Computed values

ωB97M-V//PBE0-D3(BJ) predicts that the gas-phase reaction NHCl2 → NHCl + Cl (remark: not checked against measurements) has a BDE at 298 K of 201.2 kJ/mol, a Gibbs free energy of reaction at 298 K and 1 bar of 162 kJ/mol, a Gibbs free energy of reaction at 500 K and 1 bar of 135 kJ/mol and a Gibbs free energy of reaction at 700 K and 1 bar of 108 kJ/mol.

r²SCAN-D4//ωB97X-D3(BJ) gives gas-phase SiF₃⁺ production via e⁻ + SiF₃(OH) → SiF₃⁺ + OH + 2e⁻ (remark: not checked against measurements) a reaction threshold energy from thermochemistry at 0 K of 14.94 eV.